Computed values

Q: What does r2SCAN meta-GGA give for MoPt₂Au₂ (space group #164) (+2% uniaxial strain along [1-100], other dimensions held)?
A: The D(E) averaged from about 0.2 eV below to about 0.2 eV above EF is 0.815 states/eV per atom, the strain energy is 5.419 meV/atom and the uniaxial stress (tension positive) is 5.094 GPa.

Task: estimate the HSE06 hybrid DFT result for Ti₂NbAu (space group #225).
Answer: D(E) averaged from about 0.2 eV below to about 0.2 eV above EF 0.381 states/eV per atom, avg. Fermi velocity vF 3.426 10⁵ m/s, G_VRH 60.08 GPa, polycrystalline Young's modulus (Hill) 160.4 GPa, elastic modulus C11 275.1 GPa and elastic modulus C12 105.0 GPa